Simulation summary

The migration of a lattice Co atom into a neighboring V_Co site in CoSi (P213, No. 198) (2.7 Å jump with fractional vector 0.21, -0.29, 0.5) was studied in r2SCAN + a wind-force scattering model (remark: this method missed its lab check; the scattering model may not suit this case; may be far off, as the crystal has few carriers; its sign is often wrong in transition metals), where its electron-wind coefficient K, the wind's effective charge times the resistivity (negative if pushed along the electron flow) (current along the jump) equals -610 μΩ cm.
Within PBEsol + a wind-force scattering model, the jump of one solute Zr atom into a neighboring Ru vacancy in Ru (P63/mmc) (2.7 Å jump with fractional vector 1, 1, 0) (remark: the same calculation in r2SCAN missed its lab check; its sign is often wrong in transition metals) is found to have an electron-wind coefficient K, the wind's effective charge times the resistivity (negative if pushed along the electron flow) (current along the jump) of 51 μΩ cm.
The migration of a lattice Si atom into a neighboring V_Si site in TiSi (Pnma, No. 62) (3.42 Å jump with fractional vector 0.5, 0, -0.21) was studied in r2SCAN + a wind-force scattering model (remark: this method missed its lab check; may be far off, as the crystal has few carriers; its sign is often wrong in transition metals), where its electron-wind coefficient K, the wind's effective charge times the resistivity (negative if pushed along the electron flow) (current along the jump) equals 93 μΩ cm and its electron-wind coefficient K, the wind's effective charge times the resistivity (negative if pushed along the electron flow) (current along a) equals 60 μΩ cm.
The migration of a lattice Si atom into a neighboring V_Si site in RhSi (P213, No. 198) (2.9 Å jump with fractional vector 0.18, 0.32, 0.5) was studied in RPBE + a wind-force scattering model (remark: the same calculation in r2SCAN missed its lab check; the scattering model may not suit this case; may be far off, as the crystal has few carriers; its sign is often wrong in transition metals), where its electron-wind coefficient K, the wind's effective charge times the resistivity (negative if pushed along the electron flow) (current along the jump) equals 67 μΩ cm.
Within r2SCAN + a wind-force scattering model, the migration of a lattice Ni atom into a neighboring V_Ni site in Al3Ni2 (P-3m1, No. 164) (4.01 Å jump with fractional vector 1, 1, 0) (remark: this method missed its lab check; its sign is often wrong in transition metals; the jump passes through an intermediate minimum) is found to have an electron-wind coefficient K, the wind's effective charge times the resistivity (negative if pushed along the electron flow) (current along the jump) of -356 μΩ cm.
The migration of a substitutional Ni impurity atom into a neighboring V_W in W (Im-3m, No. 229) (2.74 Å jump with fractional vector 0.5, 0.5, 0.5) was studied in RPBE + a wind-force scattering model (remark: the same calculation in r2SCAN missed its lab check; not relaxed in its magnetic state; its sign is often wrong in transition metals), where its electron-wind coefficient K, the wind's effective charge times the resistivity (negative if pushed along the electron flow) (current along the jump) equals -225 μΩ cm.
The jump of one host Ni atom into a neighboring Ni vacancy in NiAl (Pm-3m) (2.86 Å jump with fractional vector 1, 0, 0) was studied in RPBE + a wind-force scattering model (remark: the same calculation in r2SCAN missed its lab check; its sign is often wrong in transition metals), where its electron-wind coefficient K, the wind's effective charge times the resistivity (negative if pushed along the electron flow) (current along the jump) equals -150 μΩ cm.
Within LAK + a wind-force scattering model, the migration of a lattice Al atom into a neighboring V_Al site in YAl2 (Fd-3m, No. 227) (2.78 Å jump with fractional vector 0, -0.25, 0.25) (remark: the same calculation in r2SCAN missed its lab check; its sign is often wrong in transition metals) is found to have an electron-wind coefficient K, the wind's effective charge times the resistivity (negative if pushed along the electron flow) (current along the jump) of -261 μΩ cm.